Ge$_7$Si$_5$ (space group #1), neutral silicon monovacancy (next to 4 Ge), Ge-rich case, periodic cell with 36 atoms by LDA (remark: doubtful: it includes the strain energy of another functional's geometry) → defect formation energy 2.87 eV
Sb$_4$SeTe$_5$ (space group #8) by MACE-MPA-0 (machine-learned potential) → energy of formation -0.18 eV per atom
BiSbSeTe2 (space group R3m) by PBE+D3(BJ) → lattice constant a 4.244 Å, lattice constant c 29.51 Å, density 7.197 g/cm³, mean distance to the nearest neighbour 3.018 Å, mean spacing of the layers 9.835 Å
IGZO(11$\bar{2}$0) slab (space group #160), 5.0 Å thick layer by r²SCAN (remark: doubtful: the cell's symmetry or starting geometry may have kept it from a lower structure) → surface energy 1.35 J/m²
W$_3$Mo$_2$Ge$_4$Si$_6$ (space group #107) by PET-OMat-S (machine-learned potential) → elastic constant C44 145.2 GPa, Poisson's ratio (Hill average) 0.199
ScNi2Si2 (space group I4/mmm), (100) surface, 3.8 Å film by PET-OMat-S (machine-learned potential) → surface energy 1.72 J/m²
HgBa$_2$CuO$_4$ (space group #123), neutral mercury self-interstitial, supercell size: 32 atoms by optB88-vdW → density of states within about 0.4 eV of the Fermi level 0.094 states/eV per atom
NaNbO3 (space group R3c) by GGA-PBE (remark: doubtful: it includes the strain energy of another functional's geometry) → energy of formation -2.47 eV per atom [experimental value: NaNbO3 (Pbcm): formation enthalpy = -1315.9 kJ/mol, or -2.7277 eV/atom (298 K)]
Mg$_2$TiGeO$_6$ (space group #146), titanium-site indium, 1/4 substitution by r²SCAN (remark: doubtful: it includes the strain energy of another functional's geometry) → substitution energy 7.17 eV
LiAgCl$_2$(110) slab (space group #123), 13.3 Å thick layer by RPBE → computed smallest direct gap 3.036 eV
In$_5$AlN$_6$ (space group #156), neutral nitrogen self-interstitial, supercell size: 36 atoms by GGA-PBE (remark: doubtful: the moment doesn't fit the electron count, so bands are partly filled on this k-mesh) → net spin moment of the cell 1.123 μB, largest spin moment on one atom 0.387 μB
PtNiSi$_2$(100) slab (space group #31), 5.2 Å thick layer by rVV10 → work function 4.84 eV